[r2SCAN+rVV10] H2O adsorbed on fluorinated α-Al2O3(1-102), with 8.2 terminal F and 8.2 bridging F per nm², coverage 0.82 per nm², intact (remark: the surface is metastable, as it has a lower form; a bond of the surface opens): E_def,surf = 0.98 eV, deformation energy of the adsorbate = 0.06 eV, interaction energy of the deformed adsorbate and surface = -3.00 eV, nonlocal correlation contribution to the adsorption energy (dispersion) = -0.09 eV, ΔZPVE upon adsorption = 0.13 eV, top harmonic vibrational wavenumber of the adsorbate = 3747 cm-1
[r2SCAN+rVV10] BuSH adsorbed on Si(100)-(2×1), with one OH and one H on each dimer, and every OH on the same side of the row, molecular adsorbate, areal density 0.85 nm⁻²: E_def,surf = 0.10 eV, deformation energy of the adsorbate = 0.04 eV, interaction energy of the deformed adsorbate and surface = -0.80 eV, nonlocal correlation contribution to the adsorption energy (dispersion) = -0.31 eV
[r2SCAN+rVV10] AlMe3 adsorbed on amorphous Si3N4 with 4.3 F and 4.3 NH per nm², molecular adsorbate, areal density 0.86 nm⁻² (remark: one small patch, and a learned potential made the glass; the surface is metastable, as it has a lower form): E_def,surf = 0.24 eV, deformation energy of the adsorbate = 0.25 eV, interaction energy of the deformed adsorbate and surface = -1.56 eV, nonlocal correlation contribution to the adsorption energy (dispersion) = -0.32 eV
[r2SCAN+rVV10] SiH₄ adsorbate on the clean (111) surface of copper, molecular adsorbate, areal density 1.14 nm⁻²: E_def,surf = 0.06 eV, deformation energy of the adsorbate = 1.34 eV, interaction energy of the deformed adsorbate and surface = -2.00 eV, nonlocal correlation contribution to the adsorption energy (dispersion) = -0.26 eV, ΔZPVE upon adsorption = -0.02 eV, top harmonic vibrational wavenumber of the adsorbate = 2192 cm-1